Compound & System & Functional & Remark & 0 K thermochemical limit for the reaction [eV] \\
\hline
gas-phase dissociative electron attachment e⁻ + Nb(O)Et3 → NbEt3⁻ (rearranged) + O & - & r2SCAN-D4//ωB97X-D3(BJ) & not checked against measurements & 7.39 \\
the gas-phase ion-pair formation e⁻ + SeMe(NEt2) → SeMe⁻ + NEt2⁺ (rearranged) + e⁻ & - & ωB97M-V//ωB97X-D3(BJ) & not checked against measurements & 5.39 \\
the gas-phase ion-pair formation e⁻ + Ge(NH2)(dmamp) → Ge(NH2)⁻ + dmamp⁺ (rearranged) + e⁻ & dmamp: 1-dimethylamino-2-methyl-2-propoxo & PBE0-D3(BJ)//ωB97X-D3(BJ) & not checked against measurements & 8.49 \\
gas-phase ion-pair formation e⁻ + Se(NMe2) → Se⁻ + NMe2⁺ (rearranged) + e⁻ & - & CCSD(T)//ωB97X-D3(BJ) & not checked against measurements & 6.23 \\
gas-phase e⁻ + NbCl$_{5}$(C5H5N) → NbCl$_{4}$(C5H5N) + Cl⁺ + 2 e⁻ & py: pyridine & B2GP-PLYP-D3(BJ)//ωB97X-D3(BJ) & not checked against measurements & 15.98 \\
gas-phase dissociative ionization e⁻ + Pt(NH2)(acac) → Pt(acac) + NH2⁺ + 2 e⁻ & acac: acetylacetonato & ωB97M-V//ωB97X-D3(BJ) & not checked against measurements & 14.61 \\
gas-phase ion-pair formation e⁻ + CoCp(NMe3) → CoCp⁻ + NMe3⁺ + e⁻ & - & B2GP-PLYP-D3(BJ)//ωB97X-D3(BJ) & not checked against measurements; a structure keeps a stray imaginary mode & 8.44 \\
gas-phase ion-pair formation e⁻ + GaH2(hmds) → GaH2⁺ + hmds⁻ + e⁻ & hmds: bis(trimethylsilyl)amido & PBE0-D3(BJ)//ωB97X-D3(BJ) & not checked against measurements & 8.57 \\